Simulation summary

Task: estimate the ωB97M-V/SMD//B3LYP-D4 with no outer waters result for aqueous [Mn(NO3)2(H2O)4] (pentagonal bipyramidal, sextet, ligand bound by 3 O; ligand, in any protonation state: nitrate).
Answer: HOMO energy level (E_HOMO) -9.813 eV, LUMO eigenvalue (state may have diffuse character) 0.589 eV, continuum-model energy of solvation -140.5 kJ mol⁻¹ and net dipole moment 1.52 D

Task: estimate the DD-RSH-CAM result for B on Si's site in ZrSiO4 [I41/amd] (remark: the carriers may be the host's own; a charge may not be stable; this method missed its lab check).
Answer: (2+/+) defect level above the top of the valence band 1.26 eV and (2+/+) defect level below the bottom of the conduction band 6.74 eV

Q: What does optB88-vdW//rev-vdW-DF2 give for CH3O adsorbed on the (0001) surface of ruthenium precovered with 1.3 cod per nm² (1.59 nm² cell, cod: 1,5-cyclooctadiene) (remark: the same calculation in rev-vdW-DF2 missed its lab check on clean surfaces)?
A: The energy of formation from CH4(g), H2O(g) and H2(g) is 0.38 eV.

Task: estimate the r2SCAN result for a free-standing 0.74 nm thick (010) film of dinickel silicide [Pnma, No. 62] (4-layer slab) (remark: this method missed its lab check on elements' work functions).
Answer: work function 5.01 eV

Task: estimate the PBEsol on r²SCAN geometries result for a Zn substitutional on Nb (Zn_Nb) in diniobium nitride [P-31m, No. 162] (rich limits from the elemental reference phases or the onset of spontaneous vacancy formation, neglecting secondary compound phases) (remark: not checked against measurements).
Answer: defect formation energy of dissolved Zn, Nb-rich chemical potentials, bulk Zn reference 2.37 eV and defect formation energy of dissolved Zn, N-rich chemical potentials, bulk Zn reference 0.77 eV

Q: What does r2SCAN give for a Ga atom (bonded to 5 O; to 4 O without the defect; 3.61 Å from the defect) at interstitial H (charge -1; as H on metal; nearest metals In at 1.8 Å, In at 2.0 Å, Ga at 2.7 Å, Ga at 2.9 Å and Ga at 3.0 Å) in a-InGaO (In:Ga = 1:2) (remark: not checked against measurements; a learned potential made the glass; usually not the lowest form at this charge; without the cell's charged background, about 0.2 eV higher per unit of positive charge; with the core hole its sign may differ)?
A: The Ga 1s BE shift (initial state only) vs. mean Ga BE of the defect-free film is -0.29 eV and the defect-induced initial-state shift in the Ga 1s binding energy of the same atom is -0.31 eV.

Task: estimate the r²SCAN + harmonic transition-state theory result for a Si dangling bond with two Si and one O back-bonds near the SiO2/Si(001) interface (model 3) (0.7 Å into the Si from interface 2, total charge 0, reaction: Si-H + HF → Si-F + H2) (remark: one path at one site in one model; an end point may not be fully relaxed; only H's modes are counted; no tunnelling; not checked against measurements).
Answer: factor by which the forward reaction is faster with hydrogen than with deuterium at 125 °C 3.1 and factor by which the forward reaction is faster with hydrogen than with deuterium at 400 °C 2.2

Task: estimate the r²SCAN+rVV10 result for zinc blende ZnO with Na on 8.33% of the cation sites and Y on 8.33% of the cation sites (stress-free, one quasi-random Zn40Na4Y4O48 cell).
Answer: V per cation 24.65 Å3

Task: estimate the HSE06 result for oxygen vacancy near the HfO2/GaN(0001) interface (interface 1 between GaN (Ga face, (0001)) and amorphous HfO2, 3.7 Å into the HfO2, 3 Hf nearest neighbours) (remark: one site in one model).
Answer: net magnetic moment (spin only) in charge state +2 0.00 Bohr magnetons and minimum hafnium–hafnium separation across the vacancy in the +2 charge state 3.60 Å

Task: estimate the optB86b-vdW on r²SCAN geometries result for dissolved Os in tungsten carbide [P-6m2, No. 187] (rich limits from the elemental reference phases or the onset of spontaneous vacancy formation, neglecting secondary compound phases) (remark: not checked against measurements).
Answer: activation energy for interstitial diffusion at equilibrium under W-rich conditions, referenced to the most stable site 11.52 eV and activation energy for interstitial diffusion at equilibrium under C-rich conditions, referenced to the most stable site 12.01 eV

Task: estimate the PBEsol on rescaled r²SCAN geometries result for a free-standing 0.46 nm diameter [110] nanowire of platinum dialuminide [Fm-3m, No. 225] (4 atoms per unit cell, composition Al3Pt, T = 300 K, transport along the wire axis) (remark: not checked against measurements).
Answer: Sharvin conductance 3.98 G₀, area-normalized ballistic conductance 1.88 ×10¹⁵ S/m², ballistic conductance per unit area normalised by its bulk value 2.11 and CRTA conductivity divided by the bulk value at identical τ 1.59

Task: estimate the LAK on r²SCAN geometries result for an O atom (bonded to 1 In, 1 Ga and 1 Zn; 2.83 Å from the defect) at an O vacancy holding two H (charge +2; as one H on metal and a hydroxyl; the missing O was bonded to 4 Zn; nearest metals Zn at 1.9 Å, Zn at 1.9 Å, Zn at 2.0 Å, Zn at 2.0 Å and Ga at 3.6 Å) in a-InGaZnO (In:Ga:Zn = 5:1:6) (remark: such values missed their lab check; a learned potential made the glass).
Answer: ¹⁷O quadrupole coupling C_Q (eQV_zz/h) 4.47 MHz

Task: estimate the rev-vdW-DF2 result for an ordered monolayer of the alcohol C8H18O (R-OH → RO* + ½ H2, R = octyl) on bare Ni(111) (4.81 molecules per nm², 1 per cell) (remark: this kind of calculation missed its lab check; such changes were mostly too negative).
Answer: work-function modification Δϕ due to the coating -2.17 eV

Task: estimate the LAK on r²SCAN geometries result for an O atom (bonded to 3 In and 1 Ga; to 3 In without the defect; 2.34 Å from the defect) at an O vacancy holding one H (charge +1; as H on metal; the missing O was bonded to 2 In and 1 Ga; nearest metals Ga at 1.7 Å, In at 2.2 Å, In at 2.3 Å, In at 3.6 Å and In at 3.7 Å) in a-InGaO (In:Ga = 1:1) (remark: such values missed their lab check; a learned potential made the glass).
Answer: ¹⁷O quadrupole coupling C_Q (eQV_zz/h) 2.38 MHz

Q: What does PBEsol give for Ag_3/(2×1)-O/Mo(110) (θ_O = 0.5 ML, O at 3-fold hollow sites) (lowest-energy isomer identified, without surface reaction) (remark: the same calculation in r2SCAN+rVV10 missed its lab check; rests on an intact structure that is metastable against reacting with the surface)?
A: The ΔE for detaching one adatom to infinite separation on the surface is 0.33 eV.

Task: estimate the HSE06 ΔSCF on r²SCAN+rVV10 geometries result for an O atom (in C2H7GaNO; bonded to H and Ga; accepting an H bond from O) of the adsorbed product of the step O-Ga(NMe2)2* + H2O → O-Ga(NMe2)(OH)* + HNMe2 (earlier: Ga(NMe2)3 monomer binds at O-H and loses NMe2 as HNMe2) on OH-terminated amorphous InGaZnO4 (6.9 OH nm⁻²) (θ = 0.86 nm⁻²) (remark: not checked against measurements; one small patch, and a learned potential made the glass; the surface is metastable, as it has a lower form; the product may have lower forms).
Answer: oxygen 1s core-electron binding energy shift (ΔCEBE) from O bonded to 2 H in gaseous H2O -3.05 eV